Relaxed structures from a DFT study of B substituting for Si at the Σ9 (221)[1-10] symmetric tilt grain boundary in diamond-cubic Si

They can include metastable forms and reference structures, such as a clean host or a free molecule. Learned potentials proposed many of the starting structures, and made any amorphous part.

A periodic cell (BSi203, charge -1), relaxed in r2SCAN:
204
Lattice="11.549 0 0 0 11.549 0 0 0 31.0026" pbc="T T T"
Si 2.886 6.939 0.27
Si 6.736 6.936 0.267
Si 10.585 6.936 0.267
Si 0.962 5.622 0.688
Si 4.811 5.622 0.688
Si 8.661 5.62 0.689
Si 0.961 10.049 1.254
Si 4.812 10.049 1.254
Si 8.661 10.05 1.252
Si 2.886 8.79 1.674
Si 6.737 8.787 1.667
Si 10.584 8.787 1.667
Si 2.886 1.534 2.105
Si 6.735 1.535 2.107
Si 10.587 1.535 2.107
Si 0.962 0.327 2.714
Si 4.811 0.327 2.714
Si 8.661 0.329 2.712
Si 0.962 4.839 2.917
Si 4.81 4.839 2.917
Si 8.661 4.836 2.919
Si 2.886 3.542 3.345
Si 6.735 3.543 3.349
Si 10.587 3.543 3.349
Si 6.738 8.044 3.914
Si 10.584 8.044 3.914
Si 2.886 8.053 3.925
Si 0.962 6.743 4.333
Si 4.811 6.743 4.333
Si 8.661 6.734 4.34
Si 0.962 11.222 4.937
Si 4.811 11.221 4.937
Si 8.661 11.221 4.934
Si 2.886 9.944 5.348
Si 6.736 9.937 5.325
Si 10.585 9.937 5.325
Si 2.886 2.89 5.65
Si 6.733 2.89 5.655
Si 10.589 2.89 5.656
Si 0.963 1.635 6.219
Si 4.81 1.635 6.219
Si 8.661 1.637 6.215
Si 0.963 6.092 6.611
Si 4.81 6.092 6.611
Si 8.661 6.077 6.623
Si 2.886 4.791 7.047
Si 6.726 4.784 7.065
Si 10.596 4.783 7.065
Si 2.887 9.329 7.608
Si 6.736 9.309 7.574
Si 10.586 9.309 7.574
Si 0.966 8.028 7.972
Si 4.807 8.028 7.972
Si 8.661 8.019 7.971
Si 0.972 0.992 8.502
Si 4.801 0.992 8.502
Si 8.661 0.993 8.499
Si 6.732 11.244 8.934
Si 10.59 11.245 8.934
Si 2.886 11.252 9.005
Si 2.887 4.132 9.326
Si 6.707 4.132 9.354
Si 10.616 4.132 9.354
Si 0.99 2.86 9.943
Si 4.783 2.86 9.943
Si 8.661 2.904 9.89
Si 0.981 7.423 10.225
Si 4.793 7.423 10.225
Si 8.661 7.381 10.217
Si 2.887 6.107 10.594
Si 6.718 6.12 10.602
Si 10.605 6.12 10.601
Si 6.73 10.583 11.209
Si 10.592 10.583 11.209
Si 2.887 10.798 11.358
Si 1.01 9.341 11.619
Si 4.763 9.341 11.619
Si 8.661 9.283 11.609
Si 1.177 2.082 12.235
Si 4.596 2.082 12.235
Si 8.661 2.219 12.18
B 2.887 0.938 12.603
Si 6.682 0.958 12.588
Si 10.64 0.959 12.588
Si 2.886 5.435 12.811
Si 6.707 5.405 12.803
Si 10.615 5.405 12.803
Si 0.991 4.166 13.389
Si 4.782 4.166 13.389
Si 8.661 4.237 13.394
Si 0.963 8.544 13.841
Si 4.811 8.544 13.841
Si 8.661 8.505 13.838
Si 2.887 7.28 14.248
Si 6.721 7.258 14.24
Si 10.601 7.258 14.24
Si 2.887 0.239 14.576
Si 6.738 0.14 14.797
Si 10.584 0.14 14.797
Si 1.003 10.434 15.183
Si 4.77 10.433 15.183
Si 8.661 10.372 15.22
Si 0.967 4.608 15.741
Si 4.806 4.608 15.74
Si 8.661 4.615 15.75
Si 2.886 5.926 16.167
Si 6.73 5.92 16.166
Si 10.592 5.92 16.166
Si 2.887 1.485 16.617
Si 6.734 1.498 16.717
Si 10.588 1.498 16.717
Si 0.977 2.748 17.12
Si 4.797 2.748 17.12
Si 8.661 2.755 17.133
Si 0.974 10.03 17.545
Si 4.799 10.03 17.545
Si 8.661 10.016 17.579
Si 2.887 11.25 18.139
Si 6.73 11.219 18.173
Si 10.592 11.22 18.173
Si 2.887 6.716 18.388
Si 6.731 6.718 18.386
Si 10.591 6.718 18.386
Si 0.966 8.022 18.798
Si 4.807 8.022 18.798
Si 8.661 8.007 18.814
Si 0.966 3.498 19.366
Si 4.807 3.498 19.366
Si 8.661 3.506 19.374
Si 2.886 4.807 19.793
Si 6.731 4.807 19.79
Si 10.591 4.807 19.79
Si 2.887 0.341 20.372
Si 6.734 0.331 20.394
Si 10.588 0.331 20.394
Si 0.963 1.616 20.788
Si 4.81 1.616 20.788
Si 8.661 1.614 20.786
Si 0.962 8.667 21.108
Si 4.811 8.667 21.108
Si 8.661 8.662 21.119
Si 2.886 9.928 21.663
Si 6.736 9.919 21.68
Si 10.586 9.92 21.679
Si 2.886 5.46 22.07
Si 6.734 5.46 22.068
Si 10.588 5.46 22.068
Si 0.963 6.763 22.506
Si 4.811 6.763 22.506
Si 8.661 6.757 22.51
Si 0.962 2.246 23.036
Si 4.811 2.246 23.036
Si 8.661 2.246 23.035
Si 2.886 3.532 23.44
Si 6.736 3.531 23.438
Si 10.586 3.531 23.438
Si 2.886 10.57 23.953
Si 6.736 10.567 23.963
Si 10.586 10.567 23.963
Si 0.962 0.317 24.404
Si 4.811 0.317 24.404
Si 8.661 0.317 24.405
Si 0.962 7.409 24.791
Si 4.811 7.409 24.791
Si 8.661 7.406 24.794
Si 2.886 8.667 25.352
Si 6.736 8.664 25.358
Si 10.586 8.664 25.357
Si 2.886 4.162 25.688
Si 6.735 4.162 25.687
Si 10.586 4.162 25.687
Si 0.962 5.447 26.077
Si 4.811 5.447 26.077
Si 8.661 5.445 26.079
Si 0.962 0.968 26.683
Si 4.811 0.968 26.683
Si 8.661 0.968 26.683
Si 2.886 2.273 27.105
Si 6.735 2.273 27.104
Si 10.586 2.273 27.104
Si 2.886 9.317 27.661
Si 6.736 9.316 27.665
Si 10.585 9.316 27.665
Si 0.962 10.611 28.096
Si 4.811 10.611 28.096
Si 8.661 10.611 28.096
Si 0.962 6.104 28.3
Si 4.811 6.103 28.3
Si 8.661 6.102 28.301
Si 2.886 7.311 28.909
Si 6.736 7.309 28.908
Si 10.585 7.309 28.908
Si 2.886 3.013 29.351
Si 6.735 3.014 29.351
Si 10.586 3.013 29.351
Si 0.962 4.277 29.762
Si 4.811 4.277 29.762
Si 8.661 4.276 29.763
Si 0.961 11.392 30.327
Si 4.811 11.392 30.327
Si 8.661 11.395 30.326
Si 2.886 1.159 30.747
Si 6.735 1.16 30.747
Si 10.586 1.16 30.747

A periodic cell (BSi203, charge -1), relaxed in r2SCAN:
204
Lattice="11.549 0 0 0 11.549 0 0 0 31.0026" pbc="T T T"
Si 2.887 6.933 0.271
Si 6.736 6.935 0.269
Si 10.585 6.933 0.271
Si 0.961 5.621 0.699
Si 4.813 5.617 0.692
Si 8.659 5.617 0.692
Si 0.961 10.05 1.25
Si 4.81 10.051 1.254
Si 8.662 10.051 1.254
Si 2.886 8.787 1.665
Si 6.736 8.789 1.664
Si 10.586 8.787 1.665
Si 2.886 1.536 2.106
Si 6.736 1.533 2.107
Si 10.586 1.536 2.106
Si 0.962 0.328 2.71
Si 4.81 0.329 2.714
Si 8.662 0.329 2.714
Si 0.961 4.842 2.933
Si 4.813 4.833 2.922
Si 8.659 4.833 2.922
Si 2.886 3.542 3.351
Si 6.736 3.534 3.359
Si 10.586 3.542 3.35
Si 2.885 8.048 3.91
Si 6.736 8.048 3.909
Si 10.586 8.048 3.91
Si 4.811 6.743 4.328
Si 8.661 6.743 4.328
Si 0.962 6.75 4.351
Si 0.961 11.22 4.931
Si 4.808 11.22 4.935
Si 8.663 11.22 4.936
Si 2.885 9.937 5.324
Si 6.736 9.94 5.323
Si 10.587 9.937 5.324
Si 2.885 2.89 5.656
Si 6.736 2.875 5.67
Si 10.587 2.89 5.656
Si 0.962 1.633 6.215
Si 4.801 1.625 6.232
Si 8.672 1.625 6.232
Si 0.962 6.112 6.64
Si 4.811 6.095 6.606
Si 8.661 6.095 6.606
Si 2.883 4.799 7.045
Si 6.736 4.793 7.042
Si 10.589 4.799 7.045
Si 2.876 9.31 7.571
Si 6.736 9.312 7.571
Si 10.596 9.31 7.571
Si 0.962 8.035 8.037
Si 4.808 8.029 7.968
Si 8.665 8.029 7.968
Si 0.962 0.974 8.492
Si 4.783 0.973 8.521
Si 8.689 0.973 8.521
Si 6.736 11.251 8.934
Si 2.86 11.206 8.982
Si 10.612 11.206 8.982
Si 6.736 4.139 9.32
Si 2.867 4.18 9.331
Si 10.605 4.18 9.331
Si 0.962 2.889 9.875
Si 4.795 2.905 9.879
Si 8.677 2.905 9.879
Si 4.805 7.387 10.214
Si 8.667 7.387 10.213
Si 0.962 7.607 10.357
Si 6.736 6.108 10.586
Si 2.835 6.171 10.589
Si 10.637 6.171 10.589
Si 2.674 10.428 11.236
Si 10.798 10.428 11.236
Si 6.736 10.566 11.196
B 0.962 9.281 11.597
Si 4.758 9.295 11.598
Si 8.715 9.295 11.598
Si 0.962 2.22 12.176
Si 4.786 2.197 12.164
Si 8.686 2.197 12.164
Si 2.858 0.872 12.555
Si 6.736 0.936 12.58
Si 10.614 0.872 12.556
Si 6.736 5.418 12.796
Si 2.888 5.453 12.789
Si 10.584 5.453 12.789
Si 0.961 4.244 13.389
Si 4.796 4.222 13.391
Si 8.675 4.221 13.391
Si 0.962 8.617 13.574
Si 4.806 8.52 13.828
Si 8.667 8.52 13.827
Si 2.837 7.316 14.201
Si 6.737 7.265 14.237
Si 10.636 7.316 14.201
Si 2.875 0.146 14.798
Si 6.736 0.149 14.805
Si 10.597 0.146 14.798
Si 0.962 10.347 15.161
Si 4.808 10.383 15.215
Si 8.665 10.383 15.215
Si 0.962 4.624 15.746
Si 4.795 4.633 15.744
Si 8.677 4.633 15.744
Si 2.868 5.966 16.139
Si 10.604 5.966 16.139
Si 6.736 5.926 16.163
Si 2.884 1.497 16.72
Si 6.736 1.513 16.72
Si 10.589 1.497 16.72
Si 0.962 2.764 17.133
Si 4.803 2.77 17.13
Si 8.67 2.77 17.13
Si 0.962 9.995 17.537
Si 4.813 10.02 17.576
Si 8.659 10.02 17.576
Si 2.877 11.213 18.17
Si 6.736 11.231 18.18
Si 10.596 11.213 18.17
Si 2.884 6.719 18.381
Si 6.736 6.715 18.389
Si 10.588 6.719 18.381
Si 0.962 8.012 18.817
Si 4.811 8.011 18.816
Si 8.662 8.011 18.816
Si 0.962 3.504 19.377
Si 4.81 3.504 19.377
Si 8.662 3.504 19.377
Si 2.886 4.811 19.793
Si 6.736 4.808 19.797
Si 10.586 4.811 19.793
Si 2.882 0.326 20.393
Si 6.736 0.333 20.403
Si 10.591 0.326 20.393
Si 0.962 1.613 20.792
Si 4.807 1.611 20.789
Si 8.665 1.611 20.789
Si 0.962 8.663 21.122
Si 4.811 8.662 21.122
Si 8.661 8.662 21.122
Si 2.886 9.918 21.685
Si 6.736 9.918 21.685
Si 10.586 9.918 21.685
Si 2.886 5.46 22.072
Si 6.736 5.459 22.075
Si 10.586 5.46 22.072
Si 0.962 6.759 22.516
Si 4.811 6.759 22.516
Si 8.661 6.759 22.516
Si 0.962 2.244 23.04
Si 4.809 2.243 23.038
Si 8.663 2.243 23.038
Si 2.886 3.53 23.441
Si 6.736 3.527 23.439
Si 10.586 3.53 23.441
Si 2.886 10.566 23.968
Si 6.736 10.566 23.968
Si 10.586 10.566 23.968
Si 0.962 0.316 24.409
Si 4.811 0.316 24.409
Si 8.661 0.316 24.409
Si 0.962 7.406 24.8
Si 4.811 7.406 24.799
Si 8.661 7.406 24.799
Si 2.886 8.662 25.363
Si 6.736 8.663 25.363
Si 10.586 8.662 25.363
Si 2.886 4.16 25.69
Si 6.736 4.159 25.689
Si 10.586 4.16 25.69
Si 0.961 5.444 26.084
Si 4.811 5.443 26.081
Si 8.66 5.443 26.081
Si 0.961 0.967 26.687
Si 4.811 0.967 26.688
Si 8.661 0.967 26.688
Si 2.886 2.272 27.107
Si 6.736 2.271 27.107
Si 10.586 2.272 27.107
Si 2.886 9.314 27.67
Si 6.736 9.315 27.669
Si 10.586 9.314 27.67
Si 0.962 10.61 28.099
Si 4.811 10.61 28.1
Si 8.661 10.61 28.1
Si 0.961 6.1 28.306
Si 4.811 6.1 28.303
Si 8.66 6.1 28.303
Si 2.887 7.306 28.912
Si 6.736 7.307 28.91
Si 10.585 7.306 28.912
Si 2.886 3.014 29.353
Si 6.736 3.013 29.353
Si 10.586 3.014 29.353
Si 0.961 4.276 29.77
Si 4.811 4.275 29.765
Si 8.66 4.276 29.765
Si 0.961 11.395 30.327
Si 4.811 11.395 30.328
Si 8.661 11.395 30.328
Si 2.886 1.161 30.748
Si 6.736 1.16 30.749
Si 10.585 1.161 30.748

A periodic cell (BSi203, charge -1), relaxed in r2SCAN:
204
Lattice="11.549 0 0 0 11.549 0 0 0 31.0026" pbc="T T T"
Si 2.886 6.933 0.265
Si 6.736 6.931 0.263
Si 10.585 6.932 0.263
Si 0.962 5.617 0.684
Si 4.811 5.617 0.684
Si 8.661 5.616 0.685
Si 8.661 10.046 1.248
Si 0.961 10.046 1.251
Si 4.811 10.046 1.251
Si 2.886 8.785 1.666
Si 6.737 8.783 1.662
Si 10.585 8.783 1.662
Si 2.886 1.53 2.1
Si 6.735 1.531 2.102
Si 10.586 1.531 2.102
Si 0.962 0.325 2.71
Si 4.811 0.325 2.71
Si 8.661 0.325 2.708
Si 0.962 4.834 2.914
Si 4.811 4.834 2.914
Si 8.661 4.832 2.916
Si 2.886 3.538 3.343
Si 6.735 3.538 3.346
Si 10.587 3.538 3.346
Si 2.886 8.047 3.915
Si 6.737 8.041 3.909
Si 10.585 8.041 3.909
Si 0.962 6.738 4.328
Si 4.811 6.738 4.328
Si 8.661 6.733 4.334
Si 0.962 11.219 4.933
Si 4.81 11.219 4.933
Si 8.661 11.219 4.93
Si 2.886 9.939 5.335
Si 6.736 9.935 5.32
Si 10.586 9.935 5.32
Si 2.886 2.886 5.649
Si 6.734 2.887 5.654
Si 10.588 2.887 5.654
Si 0.963 1.631 6.22
Si 4.81 1.631 6.22
Si 8.661 1.632 6.214
Si 0.964 6.088 6.606
Si 4.809 6.088 6.606
Si 8.661 6.079 6.615
Si 2.886 4.786 7.048
Si 6.729 4.784 7.058
Si 10.593 4.784 7.058
Si 2.887 9.317 7.59
Si 6.736 9.306 7.567
Si 10.586 9.306 7.567
Si 0.964 8.023 7.967
Si 4.809 8.023 7.967
Si 8.661 8.021 7.965
Si 0.966 0.985 8.505
Si 4.807 0.985 8.505
Si 8.661 0.985 8.496
Si 6.735 11.236 8.935
Si 10.587 11.236 8.935
Si 2.886 11.243 8.979
Si 2.886 4.134 9.33
Si 6.721 4.131 9.345
Si 10.601 4.131 9.345
Si 0.98 2.867 9.927
Si 4.793 2.867 9.927
Si 8.661 2.891 9.888
Si 0.964 7.397 10.213
Si 4.809 7.396 10.213
Si 8.661 7.392 10.211
Si 2.887 6.108 10.594
Si 6.732 6.113 10.598
Si 10.59 6.113 10.598
Si 6.732 10.589 11.212
Si 10.59 10.589 11.212
Si 2.887 10.624 11.277
Si 0.972 9.286 11.628
Si 4.801 9.286 11.628
Si 8.661 9.285 11.622
Si 1.015 2.189 12.242
Si 4.759 2.189 12.242
Si 8.661 2.248 12.19
Si 6.733 0.957 12.614
Si 10.589 0.957 12.614
Si 2.886 5.449 12.812
Si 6.722 5.474 12.822
Si 10.6 5.474 12.822
Si 2.887 0.851 12.891
Si 0.962 4.239 13.41
Si 4.811 4.239 13.41
Si 8.661 4.275 13.407
Si 8.662 8.533 13.864
Si 0.985 8.598 13.886
Si 4.788 8.598 13.886
Si 2.887 7.288 14.253
Si 6.712 7.312 14.279
Si 10.611 7.311 14.279
B 2.886 0.135 14.842
Si 6.685 0.136 14.82
Si 10.637 0.136 14.82
Si 8.661 10.4 15.229
Si 1.17 10.535 15.181
Si 4.603 10.534 15.181
Si 0.966 4.607 15.765
Si 4.808 4.607 15.765
Si 8.661 4.63 15.764
Si 2.887 5.93 16.17
Si 6.729 5.93 16.18
Si 10.594 5.93 16.18
Si 2.887 1.361 16.513
Si 6.73 1.508 16.72
Si 10.593 1.508 16.72
Si 1.02 2.702 17.09
Si 4.754 2.702 17.09
Si 8.661 2.757 17.131
Si 0.987 10.031 17.536
Si 4.786 10.031 17.536
Si 8.661 10.021 17.584
Si 2.887 11.248 18.171
Si 6.722 11.217 18.166
Si 10.601 11.217 18.166
Si 2.887 6.716 18.392
Si 6.729 6.719 18.399
Si 10.593 6.719 18.399
Si 0.968 8.027 18.795
Si 4.805 8.027 18.795
Si 8.661 8.007 18.816
Si 0.98 3.477 19.339
Si 4.793 3.477 19.339
Si 8.661 3.502 19.372
Si 2.886 4.797 19.787
Si 6.721 4.79 19.778
Si 10.602 4.79 19.778
Si 2.887 0.339 20.391
Si 6.731 0.326 20.389
Si 10.591 0.327 20.389
Si 0.963 1.614 20.788
Si 4.811 1.614 20.788
Si 8.661 1.606 20.78
Si 0.964 8.663 21.106
Si 4.809 8.663 21.106
Si 8.661 8.659 21.119
Si 2.886 9.921 21.67
Si 6.734 9.916 21.677
Si 10.587 9.916 21.677
Si 6.729 5.448 22.058
Si 10.593 5.448 22.058
Si 2.886 5.453 22.064
Si 8.661 6.745 22.497
Si 0.963 6.756 22.5
Si 4.81 6.756 22.5
Si 0.961 2.244 23.035
Si 4.812 2.244 23.035
Si 8.661 2.24 23.03
Si 2.886 3.527 23.437
Si 6.737 3.526 23.436
Si 10.585 3.526 23.436
Si 2.886 10.564 23.955
Si 6.736 10.563 23.959
Si 10.586 10.563 23.959
Si 0.962 0.313 24.401
Si 4.811 0.313 24.401
Si 8.661 0.312 24.401
Si 0.962 7.402 24.786
Si 4.811 7.402 24.786
Si 8.661 7.397 24.784
Si 2.886 8.66 25.351
Si 6.737 8.657 25.351
Si 10.585 8.657 25.351
Si 2.886 4.158 25.685
Si 6.737 4.158 25.684
Si 10.585 4.158 25.684
Si 0.961 5.442 26.074
Si 4.811 5.442 26.074
Si 8.661 5.441 26.076
Si 0.962 0.963 26.68
Si 4.811 0.963 26.68
Si 8.661 0.963 26.68
Si 2.886 2.268 27.101
Si 6.736 2.268 27.1
Si 10.586 2.268 27.1
Si 2.886 9.311 27.659
Si 6.737 9.31 27.659
Si 10.585 9.31 27.659
Si 0.961 10.605 28.091
Si 4.812 10.605 28.091
Si 8.661 10.606 28.091
Si 0.962 6.098 28.297
Si 4.811 6.098 28.297
Si 8.661 6.098 28.298
Si 2.886 7.305 28.905
Si 6.736 7.304 28.904
Si 10.585 7.304 28.904
Si 2.886 3.009 29.347
Si 6.736 3.009 29.347
Si 10.586 3.009 29.347
Si 0.962 4.272 29.758
Si 4.811 4.272 29.758
Si 8.661 4.271 29.759
Si 0.961 11.388 30.322
Si 4.811 11.388 30.322
Si 8.661 11.39 30.322
Si 2.886 1.155 30.742
Si 6.736 1.156 30.743
Si 10.586 1.156 30.743

A periodic cell (BSi203, charge -1), relaxed in r2SCAN:
204
Lattice="11.549 0 0 0 11.549 0 0 0 31.0026" pbc="T T T"
Si 2.886 6.934 0.259
Si 6.736 6.934 0.26
Si 10.585 6.933 0.259
Si 0.961 5.62 0.682
Si 4.811 5.618 0.681
Si 8.66 5.618 0.681
Si 0.961 10.048 1.246
Si 4.81 10.049 1.246
Si 8.661 10.049 1.246
Si 2.886 8.785 1.657
Si 6.736 8.787 1.657
Si 10.585 8.785 1.657
Si 2.886 1.533 2.098
Si 6.736 1.532 2.098
Si 10.586 1.533 2.098
Si 0.961 0.326 2.704
Si 4.811 0.327 2.706
Si 8.661 0.327 2.706
Si 0.961 4.838 2.914
Si 4.811 4.835 2.911
Si 8.66 4.835 2.911
Si 2.886 3.541 3.341
Si 6.736 3.54 3.341
Si 10.586 3.541 3.341
Si 2.887 8.045 3.904
Si 6.736 8.046 3.903
Si 10.585 8.045 3.904
Si 0.961 6.742 4.332
Si 4.813 6.739 4.325
Si 8.659 6.739 4.325
Si 0.961 11.22 4.926
Si 4.81 11.221 4.929
Si 8.662 11.221 4.929
Si 2.885 9.936 5.317
Si 6.736 9.938 5.318
Si 10.586 9.936 5.318
Si 2.886 2.891 5.648
Si 6.736 2.888 5.648
Si 10.586 2.891 5.648
Si 0.962 1.634 6.209
Si 4.81 1.634 6.213
Si 8.662 1.634 6.213
Si 0.962 6.097 6.616
Si 4.814 6.088 6.605
Si 8.658 6.088 6.605
Si 2.886 4.793 7.046
Si 10.586 4.793 7.046
Si 6.736 4.784 7.053
Si 2.885 9.308 7.566
Si 6.736 9.308 7.566
Si 10.587 9.308 7.566
Si 0.962 8.03 7.989
Si 4.811 8.023 7.965
Si 8.661 8.023 7.965
Si 0.962 0.986 8.49
Si 4.808 0.986 8.497
Si 8.664 0.986 8.497
Si 2.885 11.235 8.934
Si 6.736 11.238 8.934
Si 10.588 11.235 8.934
Si 2.885 4.146 9.329
Si 6.736 4.13 9.341
Si 10.587 4.146 9.329
Si 0.962 2.888 9.887
Si 4.8 2.88 9.906
Si 8.672 2.88 9.906
Si 0.962 7.415 10.248
Si 4.81 7.396 10.212
Si 8.662 7.396 10.212
Si 2.881 6.117 10.602
Si 6.736 6.112 10.594
Si 10.591 6.117 10.602
Si 2.874 10.586 11.211
Si 6.736 10.59 11.212
Si 10.599 10.586 11.211
Si 4.806 9.287 11.627
Si 8.666 9.287 11.627
Si 0.962 9.287 11.703
Si 0.962 2.223 12.186
Si 4.782 2.222 12.22
Si 8.691 2.222 12.22
Si 6.736 0.957 12.617
Si 2.86 0.907 12.664
Si 10.613 0.907 12.664
Si 6.736 5.447 12.81
Si 2.865 5.489 12.829
Si 10.607 5.489 12.829
Si 0.962 4.242 13.412
Si 4.795 4.264 13.409
Si 8.677 4.264 13.409
Si 4.805 8.528 13.868
Si 8.668 8.528 13.868
Si 0.962 8.758 14.038
Si 2.835 7.336 14.281
Si 6.736 7.277 14.262
Si 10.638 7.336 14.281
Si 6.736 0.136 14.823
Si 2.673 11.547 14.859
Si 10.799 11.546 14.859
B 0.962 10.402 15.237
Si 4.756 10.402 15.227
Si 8.716 10.402 15.227
Si 0.962 4.617 15.772
Si 4.806 4.622 15.763
Si 8.666 4.622 15.763
Si 2.886 5.941 16.175
Si 6.736 5.926 16.18
Si 10.586 5.941 16.175
Si 2.866 1.469 16.698
Si 6.736 1.499 16.728
Si 10.606 1.469 16.698
Si 0.962 2.746 17.147
Si 4.792 2.737 17.114
Si 8.681 2.737 17.114
Si 0.962 10.04 17.329
Si 4.802 10.02 17.582
Si 8.67 10.02 17.582
Si 2.851 11.198 18.159
Si 6.736 11.214 18.18
Si 10.621 11.198 18.159
Si 2.871 6.728 18.393
Si 6.736 6.716 18.4
Si 10.601 6.729 18.394
Si 0.962 8.08 18.724
Si 4.807 8.009 18.815
Si 8.665 8.009 18.815
Si 0.962 3.503 19.382
Si 4.8 3.495 19.359
Si 8.672 3.495 19.359
Si 2.883 4.812 19.791
Si 6.736 4.791 19.782
Si 10.589 4.812 19.791
Si 2.874 0.317 20.379
Si 6.736 0.331 20.397
Si 10.598 0.317 20.379
Si 0.962 1.609 20.791
Si 4.8 1.604 20.774
Si 8.672 1.604 20.773
Si 0.962 8.672 21.065
Si 4.81 8.662 21.118
Si 8.662 8.662 21.118
Si 2.881 9.915 21.674
Si 6.736 9.917 21.679
Si 10.591 9.915 21.674
Si 2.886 5.459 22.067
Si 6.736 5.45 22.061
Si 10.586 5.459 22.067
Si 0.962 6.769 22.479
Si 4.813 6.754 22.506
Si 8.659 6.754 22.506
Si 0.961 2.242 23.036
Si 4.806 2.24 23.023
Si 8.666 2.239 23.023
Si 2.885 3.528 23.434
Si 6.736 3.52 23.427
Si 10.586 3.528 23.434
Si 2.884 10.562 23.957
Si 6.736 10.565 23.96
Si 10.588 10.562 23.957
Si 0.961 0.313 24.403
Si 4.809 0.313 24.397
Si 8.663 0.313 24.397
Si 0.961 7.408 24.772
Si 4.812 7.403 24.789
Si 8.659 7.403 24.789
Si 2.886 8.659 25.35
Si 6.736 8.661 25.354
Si 10.586 8.659 25.35
Si 2.886 4.159 25.681
Si 6.736 4.154 25.676
Si 10.586 4.159 25.681
Si 0.961 5.446 26.063
Si 4.812 5.44 26.072
Si 8.659 5.44 26.072
Si 0.961 0.964 26.68
Si 4.81 0.965 26.676
Si 8.662 0.965 26.676
Si 2.886 2.27 27.099
Si 6.736 2.268 27.097
Si 10.586 2.27 27.099
Si 2.886 9.312 27.657
Si 6.736 9.313 27.66
Si 10.586 9.312 27.657
Si 0.961 10.607 28.09
Si 4.81 10.608 28.089
Si 8.662 10.608 28.089
Si 0.961 6.101 28.289
Si 4.812 6.098 28.294
Si 8.66 6.098 28.294
Si 2.886 7.305 28.9
Si 6.736 7.305 28.902
Si 10.585 7.305 28.9
Si 2.886 3.012 29.344
Si 6.736 3.01 29.343
Si 10.586 3.012 29.344
Si 0.961 4.276 29.754
Si 4.811 4.273 29.756
Si 8.66 4.273 29.756
Si 0.961 11.391 30.319
Si 4.81 11.392 30.319
Si 8.661 11.392 30.319
Si 2.886 1.159 30.74
Si 6.736 1.158 30.739
Si 10.586 1.159 30.74
